{"compound": "HfO2", "space_group": "Pca21", "system": "Al on Hf's site next to Si on Hf's site, charge 0, spin 1/2, about C1 symmetry, nucleus: Hf with 7 O at 2.04 to 2.25 Å, 2.25 Å from the atom with the most spin", "method": "PBEsol on HSE06 geometries", "remark": "a lower, rearranged state exists; the electron may be partly the host's own; the isotropic part lacks core polarization", "A_iso(¹⁷⁷Hf) [MHz]": -11.2, "axial part (A∥ − A_iso)/2 of the ¹⁷⁷Hf hyperfine tensor [MHz]": -0.36}